First-principles data

Q: What does r2SCAN give for LiBa$_{2}$AlO$_{4}$ in P2$_{1}$/m?
A: The formation energy is -2.91 eV/atom.

Task: estimate the r2SCAN result for Na$_{3}$AlCr$_{2}$Se$_{6}$ in C2/m.
Answer: hole mass (along b) 0.85 m_e, hole mass (along a) 0.86 m_e and hole mass (normal to the ab plane) 8.3 m_e

Q: What does r2SCAN give for CuAsTe in Pnma?
A: The unscreened plasma energy of free electrons is 1.79 eV, the least unscreened plasma energy over polarisations is 1.72 eV, the lowest plasmon is 17.03 eV, the sunlight absorbed by an opaque piece is 59 %, the daylight through a 10 nm film is 34 % and the width of hyperbolic range is 0.00 eV.

Q: What does r²SCAN+rVV10 give for K$_{3}$Ce$_{2}$VSe$_{6}$ in C2/m?
A: The nearest neighbours (V–Se) is 2.74 Å, the nearest neighbours (Ce–Se) is 2.91 Å and the nearest neighbours (K–Se) is 3.22 Å.

Task: estimate the r2SCAN result for the Mössbauer signal from 237Np nuclei in MnNpSe$_{3}$ in Cmcm.
Answer: isomer shift against NpAl2 (Np) 9 mm/s

Task: estimate the r2SCAN result for TaMo$_{2}$B$_{4}$ in Immm.
Answer: elastic constant (C11) 615 GPa, elastic constant (C12) 190 GPa, elastic constant (C13) 184 GPa, elastic constant (C22) 532 GPa, elastic constant (C23) 226 GPa and elastic constant (C33) 553 GPa

Q: What does r2SCAN give for Pr6Ti2O6S7 in P21/m?
A: The nearest neighbours (Ti–O) is 1.79 Å, the nearest neighbours (Ti–S) is 2.29 Å, the nearest neighbours (Pr–O) is 2.34 Å and the nearest neighbours (Pr–S) is 2.85 Å.

Q: What does r2SCAN give for Nb$_{2}$RuAu in I4/mmm?
A: The interband ε2 (0.5 eV) is 51, the interband ε2 (0.75 eV) is 33, the interband ε2 (1 eV) is 27, the interband ε2 (1.25 eV) is 31, the interband ε2 (1.5 eV) is 37 and the interband ε2 (2 eV) is 34.

Task: estimate the r²SCAN+rVV10 result for C$_{14}$H$_{10}$N$_{2}$O in P-1.
Answer: mean Bader basin volume (C) 10.4 Å³, mean Bader basin volume (H) 5.9 Å³, mean Bader basin volume (O) 17.3 Å³ and mean Bader basin volume (N) 15.1 Å³

Task: estimate the r²SCAN+rVV10 shifted to the HSE06 gap result for Na$_{3}$SrEu$_{2}$Bi$_{3}$ in Amm2.
Answer: calculated onset above band gap 0.04 eV, onset of direct absorption at 10 per μm 1.89 eV, direct absorption at 589 nm 8.4 per μm and efficiency of an ideal solar cell 0.5 μm thick by direct absorption 24.8 %

Task: estimate the r2SCAN result for MgTiIrIn in P4mm.
Answer: volume 17.7 Å³/atom

Q: What does r2SCAN give for Ta2VSb in Ama2?
A: The mean Bader charge (Ta) is 0.28 e, the mean Bader charge (V) is 0.58 e and the mean Bader charge (Sb) is -1.13 e.

Task: estimate the r2SCAN result for ScNbGaC in P-6m2.
Answer: plasma frequency 3.91 eV, rms Fermi velocity 5.61 ×10⁵ m/s, resistivity times mean free path 19.9 ×10⁻¹⁶ Ω m², lowest plasma frequency 1.34 eV, highest plasma frequency 4.70 eV and resistivity times mean free path along best axis 14.2 ×10⁻¹⁶ Ω m²

Task: estimate the r2SCAN result for SrCu$_{3}$Si$_{2}$ in C2/m.
Answer: unscreened plasma energy of free electrons 4.60 eV, least unscreened plasma energy over polarisations 3.32 eV, lowest plasmon 14.57 eV, plasmonic quality −ε1/ε2 at 633 nm 0.37, sunlight absorbed by an opaque piece 41 % and daylight through a 10 nm film 38 %

Q: What does r²SCAN+rVV10 give for Rb(NH3)2S in C2/c?
A: The nearest neighbours (N–H) is 1.02 Å, the nearest neighbours (H–S) is 2.53 Å and the nearest neighbours (Rb–N) is 3.04 Å.

Task: estimate the r²SCAN+U result for Cs2VF6 in Immm.
Answer: distance to the next valence band of its spin 2.82 eV and distance to the valence top of the other spin 2.78 eV

Task: estimate the r2SCAN result for Ba$_{2}$In$_{15}$Sn$_{2}$ in R-3m.
Answer: permittivity at 633 nm (ε1) -27 and permittivity at 633 nm (ε2) 25

Task: estimate the r2SCAN result for Rh$_{5}$ZnAl$_{4}$ in P4/mmm.
Answer: nearest neighbours (Rh–Al) 2.53 Å and nearest neighbours (Rh–Zn) 2.61 Å

Task: estimate the r2SCAN result for Na$_{5}$Pr$_{4}$Ge$_{4}$O$_{16}$F in I-4.
Answer: elastic constant (C16) 0.8 GPa

Task: estimate the HSE06 result for V$_{2}$SbO$_{6}$ in P4$_{2}$nm.
Answer: calculated least direct gap 1.82 eV

Q: What does r2SCAN give for SrMgCu in P-62m?
A: The interband ε2 (3 eV) is 5.9 and the interband ε2 (5 eV) is 2.1.

Task: estimate the r²SCAN+rVV10 result for C14H11ClN2OS in P-1.
Answer: elastic constant (C24) 0.3 GPa, elastic constant (C25) 0.1 GPa, elastic constant (C26) 2.5 GPa, elastic constant (C34) -5.5 GPa, elastic constant (C35) -9.0 GPa and elastic constant (C36) 1.5 GPa

Q: What does r²SCAN+rVV10 shifted to the HSE06 gap give for Ba$_{3}$TaP$_{3}$O in Pnma?
A: The refractive index at 589 nm (along a) is 2.77, the refractive index at 589 nm (along b) is 3.79 and the refractive index at 589 nm (along c) is 3.58.

Task: estimate the r²SCAN+rVV10 result for CsZnInAs$_{2}$ in C2/m.
Answer: electron density of states mass 0.93 m_e, effective density of conduction states at 300 K 2.3e+19 per cm³, distance to the next conduction band 0.26 eV, hole mass 0.59 m_e, hole density of states mass 1.4 m_e and effective density of valence states at 300 K 4.3e+19 per cm³